## wurtzite GaN (P63mc), Pt on Ga's site, charge +2, spin 1/2, about Cs symmetry, nucleus: Pt with 4 N at 1.96 to 1.98 Å, part of the defect and with the most spin
HSE06 results
remark: transition-metal guests' couplings missed their lab check; much of the isotropic part may be the PAW potential's error; the orbital term is left out, and may be large
A_iso(¹⁹⁵Pt): -997 MHz

## Ni2Al3 (P-3m1), dissolved Cr, rich limits set by the pure elements or spontaneous vacancies, ignoring other compounds
RPBE on r²SCAN geometries results
remark: the same calculation in r2SCAN missed its lab check; this route is in doubt
Ni-rich equilibrium activation enthalpy of diffusion via V_Ni, with its most stable site as the zero of energy: 5.35 eV
equilibrium activation energy Q for diffusion via Al vacancies in the Ni-rich limit, measured from its lowest-energy site: 2.36 eV
equilibrium activation energy Q for diffusion via Ni vacancies in the Al-rich limit, measured from its lowest-energy site: 2.41 eV
Al-rich equilibrium activation enthalpy of diffusion via V_Al, with its most stable site as the zero of energy: 4.38 eV

## clean anatase TiO₂(101) surface, surface Ti atom (bonded to 5 O, and to N of the adsorbate; 0.4 Å below the adsorbate-free surface's top heavy atom) beside the adsorbed product of the step SiH3* → SiH2* + H* (earlier: SiH3(NiPr2) dissociates at its bond to NiPr2), 0.86 nm⁻² coverage
HSE06 ΔSCF on r²SCAN+rVV10 geometries results
remark: its lab check passed, but had no case like this; the product may have lower forms; less sure for a transition metal in a compound
XPS chemical shift of Ti 2p3/2 from the substrate component: -0.89 eV

## Ga vacancy near the pseudomorphic Al₀.₅Ga₀.₅N/GaN(0001) interface, depth 6.2 Å in GaN, interface 1 = Ga-polar (0001) GaN meeting Al₀.₅Ga₀.₅N, 4 N nearest neighbours
r2SCAN results
remark: one site in one model; the defect moves or rebonds away from this site; the same calculation in HSE06 missed its lab check
effective correlation energy U_eff at charge state +3: 0.77 eV

## SnF4(001), top Sn atom (originally bonded to 6 F) carrying 1 CH3COO (the surface has 1 F fewer), 1.65 nm² cell
r²SCAN+rVV10 results
Bader partial charge on the tin atom: 2.77 e
net Bader charge of all ligands: -0.52 e
distance the Sn atom is displaced outwards: 0.09 angstrom
shortest bond length between the Sn atom and the surface: 2.08 angstrom
residual coordination number of the Sn atom to the surface: 4

## glassy Ga₂O₃, O atom (neighbours Ga at 1.91 Å (which has 5 O), Ga at 1.93 Å (5 O), Ga at 1.94 Å (5 O)), sample 5, generated by quenching, no defect introduced, smeared by 1 eV, energy axis anchored to the peak position measured for ZnO
LAK with a full core hole on r²SCAN geometries results
remark: such values missed their lab check; a learned potential made the glass
oxygen K-edge XAS onset (0.25 Mb cross-section threshold): 532.47 eV
O K-edge absorption centroid position in the 528–548 eV window: 539.08 eV
O K-edge NEXAFS peak position (1st of 4): 534.5 eV
O K-edge XAS peak position (peak 2 of 4): 540.2 eV
E_peak (O K-edge absorption, peak 3 of 4): 542.3 eV
O K-edge XANES peak energy (peak 4 of 4): 547.0 eV

## prereaction complex for the insertion SiH(CH₃)₃(g) + GeH₂(g) → CH₃Si(CH₃)₂GeH₃(g), total electron spin 0
r²SCAN-D4//ωB97X-D3(BJ) results
remark: not checked against measurements
H_rel (298 K, separated reactants as zero): -70.2 kJ/mol

## bare Ir(111) surface, band of the symmetric Ir-N stretch of N bonded to two C and two Ir (mixed with the skeletal bend at Si bonded to three C and Ir; one mode per cell) at the reacting site before the step SiMe3* → SiMe2* + Me* (earlier: SiMe3(NMe2) dissociates at its bond to NMe2), cell covering 1.0 square nanometres
r²SCAN+rVV10 results
average interatomic distance in the bonds that stretch: 2.128 angstrom
Cartesian force constant of the bonded pair projected onto the bond axis: 5.2 eV/Å²
fraction of the band's vibrational character from the assigned motion: 26 %

## a-In–Ga–Zn–O with cation ratio In:Ga:Zn = 3:1:1, O atom (bonded to 2 In and 1 Ga; 2.80 Å from the defect) at an O vacancy with one H 2.1 Å away (charge -1; as H on metal; the missing O was bonded to 1 In and 3 Zn; the metals nearest to the vacant site are Zn at 1.6 Å, Zn at 1.9 Å, In at 2.0 Å, Zn at 2.7 Å and Zn at 3.3 Å)
r2SCAN results
remark: not checked against measurements; a learned potential made the glass; it may ionize in a larger cell; metals trap two of the electrons, and in HSE06 such forms are almost never as stable as charge +1; without the cell's charged background, about 0.2 eV higher per unit of positive charge; with the core hole its sign may differ
O 1s binding energy shift in the initial-state approximation, relative to the O mean in the pristine film: -0.31 eV
O 1s BE shift (initial state only, same atom, defective minus pristine): -0.25 eV

## a-In–Ga–Zn–O with cation ratio In:Ga:Zn = 1:3:2, In atom (bonded to 6 O at 2.10 to 2.52 Å), quenched sample no. 8, free of defects
HSE06 on r²SCAN geometries results
remark: such values missed their lab check, which had only other elements; a learned potential made the glass
nuclear quadrupole interaction constant C_Q(¹¹⁵In): -318 MHz

## hydroxylated m-HfO₂(1̄11) surface (OH coverage: 2.3 nm⁻² terminal, 2.3 nm⁻² bridging), band of the torsion of OH bonded to Hf (mixed with the Hf-O stretch of OH bonded to Hf; motion of the slab's own bonds; 3 modes per cell) at the reacting site before the step O-H* + HfI4 → O-HfI3* + HI, cell covering 1.3 square nanometres
PBEsol results
remark: not checked against measurements; less sure, as it couples to atoms that were held
IIR per cell (E ⊥ surface): 7.8 km/mol

## SiO2 on 4H-SiC(1-100), C atom (bonded to 4 Si at 1.86 to 1.90 Å; 2.3 Å from the defect's centre; 3.7 Å into the 4H-SiC from the interface) at interstitial H (charge -1; 5.5 Å into the 4H-SiC from the interface) in a stack
HSE06 results
remark: one small model of the interface
ground-state C partial charge from intrinsic atomic orbitals: -1.07 e